Computed values

The reaction Ru(C6H6)(chd·H)* + H2 → Ru(chd·H)(H2)* + C6H6 (with the co-reactant's H-H bond parted) on amorphous HfO₂ with 6.7 OH per nm² after the reaction O-H* + Ru(C₆H₆)(chd) → O-Ru(C₆H₆)(chd·H)* (1.19 nm² periodic slab, gas held at 10 Pa) was studied in transition-state theory on HSE06-D3(BJ)//r²SCAN+rVV10 (remark: not checked against measurements; a lower path may exist; a structure isn't fully relaxed; one patch of a glass that a learned potential made; the saddle may be that of another motion; with estimated vibrations), where its base-10 logarithm of the unimolecular rate constant from the adsorbed state in s⁻¹ at 250 °C equals -2.6.